crystal  system  method  remark  ³³S A-tensor eigenvalue with the smallest absolute value [MHz]  principal component of A(³³S) with the second-largest magnitude [MHz]  largest-magnitude principal component of A(³³S) [MHz]
diamond cubic silicon  N–S complex (NSi–SSi), charge 0, spin 1/2, about C3v symmetry, nucleus: S with 3 Si at 2.31 Å, part of the defect, 2.31 Å from the atom with the most spin  HSE06  the cell is far too small for this state; sensitive to the k-mesh; the isotropic part lacks core polarization  136  136  140